First-principles data

scheelite-type lead(II) tungstate (I4_1/a, no. 88)
functional: DFT-r2SCAN
conduction-band effective mass: 1.12 m_e

Ra2AcTaO6 (R3)
functional: DFT-r2SCAN
conduction-band effective mass: 0.38 m_e

scheelite-type sodium perrhenate
functional: DFT-r2SCAN
conduction-band effective mass: 3.05 m_e

As1 K1 Mn2 Se1 (I4mm, no. 107)
functional: DFT-r2SCAN
conduction-band effective mass: 1.48 m_e

6H-SiC (P63mc)
functional: r2SCAN+rVV10
conduction-band effective mass: 0.50 m_e
observed: electron mass 0.69 m_e (6H)

gamma-gallium(II) selenide (R3m, no. 160)
functional: r2SCAN+D4
conduction-band effective mass: 0.21 m_e
observed: GaSe (phase not stated): electron mass 0.3 m_e (along c, direct-gap conduction band minimum)

cadmium orthosilicate (I-4, no. 82)
functional: DFT-r2SCAN
conduction-band effective mass: 0.39 m_e

P1 Pt1 Sb1 (P2_13, no. 198)
functional: DFT-r2SCAN
conduction-band effective mass: 1.27 m_e

antimony sulfide iodide (C2/m, no. 12)
functional: DFT-r2SCAN
conduction-band effective mass: 0.52 m_e

Cl3 Rb4 Sb1 Zn1 (Pmn2_1, no. 31)
functional: DFT-r2SCAN
conduction-band effective mass: 0.29 m_e

Cu1 Na2 P1 (Cmcm, no. 63)
functional: DFT-r2SCAN
conduction-band effective mass: 0.28 m_e

Ag2 Li1 Na1 O2 (Ibam, no. 72)
functional: DFT-r2SCAN
conduction-band effective mass: 1.07 m_e

Hg2 Se4 Sn1 (I-4, no. 82)
functional: r2SCAN+rVV10
conduction-band effective mass: 0.09 m_e

Ge1 La1 O6 Sb1 (P312, no. 149)
functional: DFT-r2SCAN
conduction-band effective mass: 0.51 m_e

hafnium germanate (I4_1/amd, no. 141)
functional: DFT-r2SCAN
conduction-band effective mass: 0.49 m_e

CdSbSe2I (C2/m)
functional: r2SCAN+rVV10
conduction-band effective mass: 0.34 m_e

GaTeI (Pmn21)
functional: r2SCAN+rVV10
conduction-band effective mass: 0.36 m_e

K2CdSn (Cmcm)
functional: r2SCAN+rVV10
conduction-band effective mass: 0.51 m_e

Cu1 Mn1 P2 S6 (C2, no. 5)
functional: r2SCAN+rVV10
conduction-band effective mass: 1.61 m_e

mercury gallium selenide (C2/m, no. 12)
functional: DFT-r2SCAN
conduction-band effective mass: 0.15 m_e

CuGaSi2As4 (I-4)
functional: DFT-r2SCAN
conduction-band effective mass: 0.17 m_e

As2 Mn1 (I2_12_12_1, no. 24)
functional: r2SCAN+rVV10
conduction-band effective mass: 0.49 m_e

Br1 O1 Tl1 (R-3m, no. 166)
functional: r2SCAN+rVV10
conduction-band effective mass: 0.16 m_e

Br2 Nb1 S2 (C2/m, no. 12)
functional: r2SCAN+D4
conduction-band effective mass: 1.28 m_e